[HSE06 with spin–orbit coupling] La6ZnGe2S14 (P3), n-type conduction: absolute Seebeck coefficient S(T = 300 K) at doping level N = 1e+21 cm⁻³ = -36 μV/K
[HSE06 with spin–orbit coupling] TeO3 (tellurium trioxide) (C2/m), p-type carriers: absolute Seebeck coefficient S(T = 300 K) at doping level N = 1e+18 cm⁻³ = 743 μV/K, absolute Seebeck coefficient S(T = 300 K) at doping level N = 1e+19 cm⁻³ = 544 μV/K, absolute Seebeck coefficient S(T = 300 K) at doping level N = 1e+20 cm⁻³ = 349 μV/K, absolute Seebeck coefficient S(T = 300 K) at doping level N = 1e+21 cm⁻³ = 173 μV/K
[r²SCAN with spin–orbit coupling] Sr3Sc2Bi4 (C2/m), p-type carriers (remark: The undoped crystal's own electrons and holes change the coefficient by 10 μV/K or more up to 10¹⁸ per cm³ at 300 K, up to 10²⁰ at 600 K and up to 10²⁰ at 900 K, and the second set's often at heavier doping and lower temperature too. Those values hang on the gap, and on giving electrons and holes the same relaxation time. r2SCAN usually makes a gap too narrow): absolute Seebeck coefficient S(T = 300 K) at doping level N = 1e+21 cm⁻³ = 33 μV/K
[HSE06 with spin–orbit coupling] Na2PdH4 (I4/mmm), p-type carriers: absolute Seebeck coefficient S(T = 300 K) at doping level N = 1e+18 cm⁻³ = 682 μV/K, absolute Seebeck coefficient S(T = 300 K) at doping level N = 1e+19 cm⁻³ = 484 μV/K, absolute Seebeck coefficient S(T = 300 K) at doping level N = 1e+20 cm⁻³ = 288 μV/K, absolute Seebeck coefficient S(T = 300 K) at doping level N = 1e+21 cm⁻³ = 124 μV/K
[HSE06 with spin–orbit coupling] hexagonal Ga2S3 (P61), electrons: absolute Seebeck coefficient S(T = 300 K) at doping level N = 1e+18 cm⁻³ = -331 μV/K, absolute Seebeck coefficient S(T = 300 K) at doping level N = 1e+19 cm⁻³ = -150 μV/K
[HSE06 with spin–orbit coupling] Sn5Se7 (C2/m), p-type carriers: absolute Seebeck coefficient S(T = 300 K) at doping level N = 1e+18 cm⁻³ = -6 μV/K, absolute Seebeck coefficient S(T = 300 K) at doping level N = 1e+19 cm⁻³ = -6 μV/K, absolute Seebeck coefficient S(T = 300 K) at doping level N = 1e+20 cm⁻³ = 2 μV/K, absolute Seebeck coefficient S(T = 300 K) at doping level N = 1e+21 cm⁻³ = 12 μV/K
[HSE06 with spin–orbit coupling] BaCu2O2 (I4_1/amd), p-type carriers: absolute Seebeck coefficient S(T = 300 K) at doping level N = 1e+18 cm⁻³ = 579 μV/K, absolute Seebeck coefficient S(T = 300 K) at doping level N = 1e+19 cm⁻³ = 382 μV/K, absolute Seebeck coefficient S(T = 300 K) at doping level N = 1e+20 cm⁻³ = 198 μV/K, absolute Seebeck coefficient S(T = 300 K) at doping level N = 1e+21 cm⁻³ = 67 μV/K
[HSE06 with spin–orbit coupling] MoCr2Si6 (C222), electrons: absolute Seebeck coefficient S(T = 300 K) at doping level N = 1e+18 cm⁻³ = -551 μV/K, absolute Seebeck coefficient S(T = 300 K) at doping level N = 1e+19 cm⁻³ = -354 μV/K, absolute Seebeck coefficient S(T = 300 K) at doping level N = 1e+20 cm⁻³ = -174 μV/K, absolute Seebeck coefficient S(T = 300 K) at doping level N = 1e+21 cm⁻³ = -70 μV/K
[HSE06 with spin–orbit coupling] Cs2LiVS4 (Fddd), n-type conduction: absolute Seebeck coefficient S(T = 300 K) at doping level N = 1e+18 cm⁻³ = -553 μV/K, absolute Seebeck coefficient S(T = 300 K) at doping level N = 1e+19 cm⁻³ = -356 μV/K, absolute Seebeck coefficient S(T = 300 K) at doping level N = 1e+20 cm⁻³ = -171 μV/K, absolute Seebeck coefficient S(T = 300 K) at doping level N = 1e+21 cm⁻³ = -61 μV/K
[HSE06 with spin–orbit coupling] LiMg2RuH7 (P6_3/mmc), p-type carriers (remark: The holes are so heavy that they may hop rather than move in bands, which the calculation assumes): absolute Seebeck coefficient S(T = 300 K) at doping level N = 1e+18 cm⁻³ = 780 μV/K, absolute Seebeck coefficient S(T = 300 K) at doping level N = 1e+19 cm⁻³ = 582 μV/K, absolute Seebeck coefficient S(T = 300 K) at doping level N = 1e+20 cm⁻³ = 384 μV/K, absolute Seebeck coefficient S(T = 300 K) at doping level N = 1e+21 cm⁻³ = 192 μV/K
[r²SCAN with spin–orbit coupling] BiCuOTe (bismuth copper oxytelluride) (P4/nmm), n-type conduction (remark: The undoped crystal's own electrons and holes change the coefficient by 10 μV/K or more up to 10²⁰ per cm³ at 300 K, up to 10²⁰ at 600 K and up to 10²¹ at 900 K, and the second set's often at heavier doping and lower temperature too. Those values, of which some even have their sign reversed, hang on the overlap, and on giving electrons and holes the same relaxation time. r2SCAN can close a real gap. HSE06 gives these bands a gap of 0.20 eV): absolute Seebeck coefficient S(T = 300 K) at doping level N = 1e+18 cm⁻³ = 8 μV/K
[HSE06 with spin–orbit coupling] Tl2PbMo2O8 (R-3m), p-type carriers: absolute Seebeck coefficient S(T = 300 K) at doping level N = 1e+18 cm⁻³ = 712 μV/K, absolute Seebeck coefficient S(T = 300 K) at doping level N = 1e+19 cm⁻³ = 514 μV/K, absolute Seebeck coefficient S(T = 300 K) at doping level N = 1e+20 cm⁻³ = 317 μV/K, absolute Seebeck coefficient S(T = 300 K) at doping level N = 1e+21 cm⁻³ = 131 μV/K
[r²SCAN with spin–orbit coupling] Ba3Ge2N2 (P21/m), holes (remark: The undoped crystal's own electrons and holes change the coefficient by 10 μV/K or more up to 10²¹ per cm³ at 300 K, up to 10²¹ at 600 K and up to 10²¹ at 900 K, and the second set's often at heavier doping and lower temperature too. Those values, of which some even have their sign reversed, hang on the overlap, and on giving electrons and holes the same relaxation time. r2SCAN can close a real gap. HSE06 gives these bands no gap): absolute Seebeck coefficient S(T = 300 K) at doping level N = 1e+20 cm⁻³ = -6 μV/K
[HSE06 with spin–orbit coupling] SrLa2F8 (Cm), electrons: absolute Seebeck coefficient S(T = 300 K) at doping level N = 1e+18 cm⁻³ = -469 μV/K, absolute Seebeck coefficient S(T = 300 K) at doping level N = 1e+19 cm⁻³ = -274 μV/K, absolute Seebeck coefficient S(T = 300 K) at doping level N = 1e+20 cm⁻³ = -107 μV/K, absolute Seebeck coefficient S(T = 300 K) at doping level N = 1e+21 cm⁻³ = -27 μV/K
[HSE06 with spin–orbit coupling] CaLa2O4 (Pnma), electrons: absolute Seebeck coefficient S(T = 300 K) at doping level N = 1e+21 cm⁻³ = -33 μV/K
[r²SCAN with spin–orbit coupling] Mo2TeSe2S (P3m1), n-type conduction (remark: The undoped crystal's own electrons and holes change the coefficient by 10 μV/K or more up to 10²⁰ per cm³ at 300 K, up to 10²⁰ at 600 K and up to 10²⁰ at 900 K, and the second set's often at heavier doping and lower temperature too. Those values, of which some even have their sign reversed, hang on the overlap, and on giving electrons and holes the same relaxation time. r2SCAN can close a real gap. HSE06 gives these bands no gap): absolute Seebeck coefficient S(T = 300 K) at doping level N = 1e+19 cm⁻³ = 17 μV/K, absolute Seebeck coefficient S(T = 300 K) at doping level N = 1e+21 cm⁻³ = -8 μV/K
[HSE06 with spin–orbit coupling] 15R-ZnS (R3m), holes: absolute Seebeck coefficient S(T = 300 K) at doping level N = 1e+19 cm⁻³ = 347 μV/K
[r²SCAN with spin–orbit coupling] 19H-silicon carbide, n-type conduction: absolute Seebeck coefficient S(T = 300 K) at doping level N = 1e+18 cm⁻³ = -464 μV/K, absolute Seebeck coefficient S(T = 300 K) at doping level N = 1e+19 cm⁻³ = -268 μV/K, absolute Seebeck coefficient S(T = 300 K) at doping level N = 1e+20 cm⁻³ = -106 μV/K
[HSE06 with spin–orbit coupling] Cs2PbCl6 (cesium hexachloroplumbate(IV)) (Fm-3m), p-type carriers: absolute Seebeck coefficient S(T = 300 K) at doping level N = 1e+18 cm⁻³ = 759 μV/K, absolute Seebeck coefficient S(T = 300 K) at doping level N = 1e+19 cm⁻³ = 561 μV/K, absolute Seebeck coefficient S(T = 300 K) at doping level N = 1e+20 cm⁻³ = 365 μV/K, absolute Seebeck coefficient S(T = 300 K) at doping level N = 1e+21 cm⁻³ = 183 μV/K
[HSE06 with spin–orbit coupling] beta-tin tetraborate, n-type conduction: absolute Seebeck coefficient S(T = 300 K) at doping level N = 1e+21 cm⁻³ = -16 μV/K
[HSE06 with spin–orbit coupling] TlBe2F5 (C2/c), n-type conduction: absolute Seebeck coefficient S(T = 300 K) at doping level N = 1e+21 cm⁻³ = -22 μV/K
[r²SCAN with spin–orbit coupling] Sr5Ta4O15 (P-3c1), holes (remark: The holes are so heavy that they may hop rather than move in bands, which the calculation assumes): absolute Seebeck coefficient S(T = 300 K) at doping level N = 1e+18 cm⁻³ = 802 μV/K, absolute Seebeck coefficient S(T = 300 K) at doping level N = 1e+19 cm⁻³ = 604 μV/K, absolute Seebeck coefficient S(T = 300 K) at doping level N = 1e+20 cm⁻³ = 405 μV/K, absolute Seebeck coefficient S(T = 300 K) at doping level N = 1e+21 cm⁻³ = 207 μV/K
[HSE06 with spin–orbit coupling] SrAg2O4 (I41/a), holes (remark: The holes are so heavy that they may hop rather than move in bands, which the calculation assumes): absolute Seebeck coefficient S(T = 300 K) at doping level N = 1e+18 cm⁻³ = 772 μV/K, absolute Seebeck coefficient S(T = 300 K) at doping level N = 1e+19 cm⁻³ = 573 μV/K, absolute Seebeck coefficient S(T = 300 K) at doping level N = 1e+20 cm⁻³ = 375 μV/K, absolute Seebeck coefficient S(T = 300 K) at doping level N = 1e+21 cm⁻³ = 179 μV/K
[HSE06 with spin–orbit coupling] CsGa7 (R-3m), n-type conduction: absolute Seebeck coefficient S(T = 300 K) at doping level N = 1e+18 cm⁻³ = -35 μV/K, absolute Seebeck coefficient S(T = 300 K) at doping level N = 1e+19 cm⁻³ = -35 μV/K, absolute Seebeck coefficient S(T = 300 K) at doping level N = 1e+20 cm⁻³ = -33 μV/K
[r²SCAN with spin–orbit coupling] MgZn4Se5 (P3m1), n-type conduction: absolute Seebeck coefficient S(T = 300 K) at doping level N = 1e+18 cm⁻³ = -247 μV/K, absolute Seebeck coefficient S(T = 300 K) at doping level N = 1e+19 cm⁻³ = -86 μV/K, absolute Seebeck coefficient S(T = 300 K) at doping level N = 1e+20 cm⁻³ = -25 μV/K
[r²SCAN with spin–orbit coupling] La3NS3 (Pnma), n-type conduction: absolute Seebeck coefficient S(T = 300 K) at doping level N = 1e+21 cm⁻³ = -13 μV/K
[HSE06 with spin–orbit coupling] BaInGeF (P4/nmm), electrons: absolute Seebeck coefficient S(T = 300 K) at doping level N = 1e+18 cm⁻³ = -3 μV/K, absolute Seebeck coefficient S(T = 300 K) at doping level N = 1e+19 cm⁻³ = -3 μV/K
[HSE06 with spin–orbit coupling] InF3 (indium fluoride) (Pm-3m), p-type carriers: absolute Seebeck coefficient S(T = 300 K) at doping level N = 1e+20 cm⁻³ = 309 μV/K, absolute Seebeck coefficient S(T = 300 K) at doping level N = 1e+21 cm⁻³ = 115 μV/K
[r²SCAN with spin–orbit coupling] Ba4Bi2O (P2_1/m), p-type carriers (remark: The undoped crystal's own electrons and holes change the coefficient by 10 μV/K or more up to 10¹⁸ per cm³ at 600 K and up to 10¹⁹ at 900 K, and the second set's often at heavier doping and lower temperature too. Those values hang on the gap, and on giving electrons and holes the same relaxation time. r2SCAN usually makes a gap too narrow. HSE06 gives these bands a gap of 0.61 eV): absolute Seebeck coefficient S(T = 300 K) at doping level N = 1e+21 cm⁻³ = 23 μV/K
[HSE06 with spin–orbit coupling] CdS (cadmium sulfide) (P6_3mc), n-type conduction: absolute Seebeck coefficient S(T = 300 K) at doping level N = 1e+20 cm⁻³ = -27 μV/K
[r²SCAN with spin–orbit coupling] SnNS (P21/c), electrons: absolute Seebeck coefficient S(T = 300 K) at doping level N = 1e+21 cm⁻³ = -47 μV/K
[HSE06 with spin–orbit coupling] Ba2SiS4 (Pnma), electrons: absolute Seebeck coefficient S(T = 300 K) at doping level N = 1e+21 cm⁻³ = -29 μV/K